Ta(HN(CH3)2)(N(CH3)2)2(NH) adsorbed on N-terminated ε-TaN(10-11) by RPBE//rev-vdW-DF2 (remark: the same calculation in rev-vdW-DF2 missed its lab check) → formation energy (against Ta(s), CH4(g), NH3(g) and H2(g)) 4.06 eV
CH3CHC adsorbed on Ni-terminated δ-Ni2Si(100) (axes b < a < c) by RPBE//rev-vdW-DF2 (remark: the same calculation in rev-vdW-DF2 missed its lab check) → formation energy (against CH4(g) and H2(g)) 3.72 eV
CH₃CH(CH₃)NH adspecies on the Si termination of NiSi₂(111) by RPBE//rev-vdW-DF2 (remark: the same calculation in rev-vdW-DF2 missed its lab check) → formation energy (against CH4(g), NH3(g) and H2(g)) 2.16 eV
atomic B adsorbed on Mo(110) precovered with 23.2 B per nm², 1.12 nm² cell by r2SCAN+rVV10//rev-vdW-DF2 (remark: the same calculation in rev-vdW-DF2 missed its lab check on clean surfaces) → formation energy (against BH3(g) and H2(g)) -2.00 eV, change in adsorption energy from the clean surface (positive if weaker) -0.93 eV
Ti(NH3)Cl adsorbed on N/Ti-terminated TiN(100) by rev-vdW-DF2 (remark: this method missed its lab check) → formation energy (against Ti(s), HCl(g), NH3(g) and H2(g)) -1.82 eV
substitutional nitrogen impurity (N_O) in an amorphous oxide of In and Zn in the atomic ratio 5:1, at an O site originally bonded to Zn at 1.87 Å, Zn at 1.91 Å, In at 2.03 Å, Fermi level at the conduction band minimum, against ½N2 and ½O2 by r2SCAN (remark: a learned potential made the glass; not checked against measurements, and a related check on crystals missed; one site in one model) → formation energy (charge +1) 4.60 eV
cyclo[CCCHCHCH] adsorbed on Ni/Si-terminated NiSi(111) precovered with 13.0 Si per nm², 1.16 nm² cell by rev-vdW-DF2 (remark: this method missed its lab check on clean surfaces) → formation energy (against CH4(g) and H2(g)) 5.49 eV
O interstitial in amorphous In-Ga-Zn-O (In:Ga:Zn = 4:2:3), at a site where it rests at charge 0 as a peroxide ion, with O bonded to Zn at 1.91 Å, In at 2.18 Å, and O bonded to In at 2.22 Å, In at 2.28 Å, In at 2.31 Å, Fermi level at the conduction band minimum, against ½O2 by r2SCAN (remark: a learned potential made the glass; not checked against measurements, and a related check on crystals missed; one site in one model) → formation energy (charge 0) 0.85 eV, formation energy (charge -2) -0.97 eV
RhCl* on Cl-precovered Rh(211), 3.7 Cl nm⁻², 1.07 nm² cell by optB88-vdW//rev-vdW-DF2 (remark: the same calculation in rev-vdW-DF2 missed its lab check on clean surfaces) → formation energy (against Rh(s), HCl(g) and H2(g)) -0.86 eV, change in adsorption energy from the clean surface (positive if weaker) 0.34 eV
interstitial O in amorphous In2O3, at a site where it rests at charge 0 as a peroxide ion, with O bonded to In at 2.15 Å, In at 2.40 Å, and O bonded to In at 2.20 Å, In at 2.23 Å, In at 2.26 Å, Fermi level at the conduction band minimum, against ½O2 by r2SCAN (remark: a learned potential made the glass; not checked against measurements, and a related check on crystals missed; one site in one model) → formation energy (charge 0) 0.91 eV, formation energy (charge -2) 0.08 eV
CH3C(O)CHCHC(CC)CC adsorbed on Ru(10-11) by rev-vdW-DF2 (remark: this method missed its lab check) → formation energy (against CH4(g), H2O(g) and H2(g)) 8.80 eV
CHCCHCHC adsorbed on the Ni(111) surface by r2SCAN+rVV10//rev-vdW-DF2 (remark: the same calculation in rev-vdW-DF2 missed its lab check) → formation energy (against CH4(g) and H2(g)) 6.21 eV
interstitial O₂ in low-density a-InGaZnO₄ (4.75 g/cm³), at a site beside a void where it rests at charge 0 as a triplet O2 molecule, with O bonded to no metal, and O bonded to no metal, Fermi level at the conduction band minimum, against O2 gas by DD-PBE0 (remark: a learned potential made the glass; not checked against measurements, and a related check on crystals missed; without dispersion; one site in one model) → formation energy (charge 0) 0.01 eV, formation energy (charge -1) -0.98 eV, formation energy (charge -2) -1.71 eV
fluorine substituting for oxygen in amorphous indium gallium zinc oxide (In:Ga:Zn = 2:1:3), at an O site originally bonded to Zn at 1.85 Å, Zn at 2.10 Å, In at 2.15 Å, Fermi level at the conduction band minimum, against ½F2 and ½O2 by HISS (remark: a learned potential made the glass; not checked against measurements; one site in one model) → formation energy (charge +1) -1.79 eV
CH₃NHCH₂ adsorbed on the Cu(111) surface by RPBE//rev-vdW-DF2 (remark: the same calculation in rev-vdW-DF2 missed its lab check) → formation energy (against CH4(g), NH3(g) and H2(g)) 3.24 eV
CCHCH₂CCCH₂CHC adsorbed on the Ir(211) surface by optB88-vdW//rev-vdW-DF2 (remark: the same calculation in rev-vdW-DF2 missed its lab check) → formation energy (against CH4(g) and H2(g)) 7.42 eV
CHCCH on the Si-terminated PtSi(011) surface (axes b < a < c) by RPBE//rev-vdW-DF2 (remark: the same calculation in rev-vdW-DF2 missed its lab check) → formation energy (against CH4(g) and H2(g)) 4.53 eV
Al(C2H5)2Cp adsorbed on Al-terminated RuAl(100) by optB88-vdW//rev-vdW-DF2 (remark: the same calculation in rev-vdW-DF2 missed its lab check) → formation energy (against Al(C2H5)2Cp(g)) -1.86 eV, formation energy (against Al(s), CH4(g) and H2(g)) 6.55 eV
an O vacancy near the interface of SiO2 on the polar faces of 4H-SiC, 2.6 Å into the amorphous SiO2 from interface 1, the Si face, (0001), of 4H-SiC against SiO2, at a site bonded to 2 Si, Fermi level at the VBM of 4H-SiC, against O2 molecules by HISS (remark: one site in one model; not converged with the cell's size; not checked against measurements) → formation energy (charge +2) 3.86 eV
cyclo[CCCHCHCH] adsorbed on the Al-terminated (001) surface of θ-CuAl₂ by r2SCAN+rVV10//rev-vdW-DF2 (remark: the same calculation in rev-vdW-DF2 missed its lab check; the surface itself rearranges) → formation energy (against CH4(g) and H2(g)) 6.25 eV
CH₃NC on (131)-oriented C54 TiSi₂ with a mixed Si/Ti terminating layer (crystal axes chosen so that a < b < c) by r2SCAN+rVV10//rev-vdW-DF2 (remark: the same calculation in rev-vdW-DF2 missed its lab check) → formation energy (against CH4(g), NH3(g) and H2(g)) 2.31 eV
oxygen interstitial defect in a-Ga-Zn-O, Ga/Zn = 1/5, at a site where it rests at charge 0 as a peroxide ion, with O bonded to Ga at 1.94 Å, Zn at 2.05 Å, Zn at 2.23 Å, and O bonded to Zn at 1.97 Å, Zn at 2.14 Å, Fermi level at the conduction band minimum, against ½O2 by HSE06 (remark: a learned potential made the glass; not checked against measurements, and a related check on crystals missed; a single hole may be bound too weakly; one site in one model; a lower form of another sort isn't counted) → formation energy (charge -1) 0.15 eV
intact O₂ molecule in the interstitial space of amorphous In–Ga–Zn oxide (In/Ga/Zn = 5/1/6), at a site beside a void where it rests at charge 0 as a triplet O2 molecule, with O bonded to no metal, and O bonded to no metal, Fermi level at the conduction band minimum, against O2 gas by HSE06 (relaxed in HSE06) (remark: a learned potential made the glass; not checked against measurements, and a related check on crystals missed; without dispersion; one site in one model) → formation energy (charge 0) 1.33 eV, formation energy (charge -1) 0.53 eV
surface-bound W(CH₃)₅ on silicon-terminated tetragonal WSi₂(112) by optB88-vdW//rev-vdW-DF2 (remark: the same calculation in rev-vdW-DF2 missed its lab check) → formation energy (against W(s), CH4(g) and H2(g)) 4.96 eV